Calculations on a (010) film of Y3Au2Zn3 (about 10 Å thick (on the ordered crystal's own axes), with Gd for the outermost Y) with DFT-PBEsol yield a work function of 3.2 eV.
With DFT (r2SCAN), we obtain for the (001) surface of Rb2SbF5 (space group Cmcm, orthorhombic) (13.6 Å thick film) a mean distance to the nearest neighbour of 2.239 Å, a distance between the film's outermost nuclei of 12.56 Å and a shortest distance between two atoms of 1.965 Å.
With HSEsol, we obtain for the (110) surface of CsKPdH2 (space group I4mm) (6.0 Å film) an electron affinity of 1.2 eV.
With DFT (r2SCAN), we obtain for LaCeCuO4 (space group Cmcm, orthorhombic) a calculated band gap of 0.0 eV.
With DFT (r2SCAN), we obtain for Ta substituting for Nb in cubic perovskite BaNbO3 (space group Pm-3m) (1 in 8) (remark: doubtful: the k-mesh, or the interpolation on it, may be too coarse) a density of states within about 0.4 eV of the Fermi level of 0.282 states/eV per atom.
With DFT (r2SCAN), we obtain for the (10-10) surface of Y3NiGa3Si2 (space group P-62m, hexagonal) (17.6 Å thick film) a work function of 3.0 eV.
Calculations on half-Heusler TiPtGe (space group F-43m, cubic) with r²SCAN+D3(BJ)-ATM yield a calculated widest gap near the Fermi level of 1.097 eV and a calculated gap between filled and empty levels of 1.097 eV.
Calculations on the (010) surface of SrMgAgAl2 (space group Imm2, orthorhombic) (4.5 Å thick film) with hybrid DFT (HSE06) (remark: doubtful: it includes the strain energy of another functional's geometry) yield a surface energy of 0.8 J/m2.
With DFT (r2SCAN), we obtain for the (11-20) surface of Co2AgCu (space group R-3m, rhombohedral) (5.2 Å thick film) a mean distance to the nearest neighbour of 2.428 Å, a distance between the film's outermost nuclei of 4.411 Å and a shortest distance between two atoms of 2.330 Å.
With DFT-PBEsol, we obtain for CoNi5 (space group P4/mmm, tetragonal) a net moment of 0.8 μB/atom.
With SevenNet-0 (machine-learned potential), we obtain for MnPd4Al5 (space group P4/mmm) (remark: without LO-TO splitting) a top optical phonon of 315 cm-1.
Calculations on Pd2Ni2AgIn5 (space group P3m1, trigonal) with optPBE-vdW (remark: doubtful: it includes the strain energy of another functional's geometry) yield an energy of formation of -0.2 eV/atom.
Calculations on a neutral Te antisite on the Zr site (Te(Zr)) in HfZr2NbTe8 (space group P-1, triclinic) (24-site supercell) with rVV10 yield a density of states within about 0.4 eV of the Fermi level of 0.448 states/eV per atom.
With vdW-DF-cx, we obtain for the (0001) surface of hexagonal YH3O3 (space group P63/m) (5.2 Å film) an ionization energy of 5.5 eV.
Calculations on Pb replacing Cd (Pb(Cd)) in Cd2GeAs4 (space group Pnma, orthorhombic) (sublattice concentration 1/8) with optB88-vdW yield a calculated gap between filled and empty levels of 0.000 eV.
Calculations on the (11-20) surface of MgCd4Se2Te3 (space group R3m, rhombohedral) (6.7 Å thick film) with hybrid DFT (HSE06) yield a mean distance to the nearest neighbour of 2.688 Å, a distance between the film's outermost nuclei of 5.067 Å and a shortest distance between two atoms of 2.589 Å.
Calculations on the (110) surface of CrFe5Al4 (space group P4/mmm, tetragonal) (8.0 Å thick film) with DFT (r2SCAN) (remark: doubtful) yield a work function of 4.3 eV.
Calculations on SrNiIn4 (space group Cmcm, orthorhombic) with hybrid DFT (HSE06) yield a density of states within about 0.4 eV of the Fermi level of 0.335 states/eV per atom.
Calculations on Bi replacing Se (Bi(Se)) in AgInSe2 (space group R-3m, rhombohedral) (Bi doping level: 12.5%) with DFT (LDA) yield a density of states within about 0.4 eV of the Fermi level of 0.347 states/eV per atom.
With rev-vdW-DF2, we obtain for Nb3Ta2N5 (space group Cm, monoclinic) a density of states within about 0.4 eV of the Fermi level of 0.132 states/eV per atom.
Calculations on As replacing S (As(S)) (next to 2 Cd and 2 Zn) in CdZn3S2Se2 (space group Amm2, orthorhombic) (As doping level: 12.5%) with DD-r²SCANH yield a calculated gap between filled and empty levels of 0.000 eV.
Calculations on the (10-10) surface of CoMoP2 (space group P63/mmc) (14.2 Å film) with DFT-PBEsol yield a work function of 5.0 eV.
Calculations on La5PSe4 (space group I4/mmm, tetragonal) with DFT (r2SCAN) yield a density of states within about 0.4 eV of the Fermi level of 0.520 states/eV per atom.
With HSE06+D3(BJ), we obtain for Hf2TiTaS2Te5Se (space group Pm, monoclinic) a density of states within about 0.4 eV of the Fermi level of 0.345 states/eV per atom.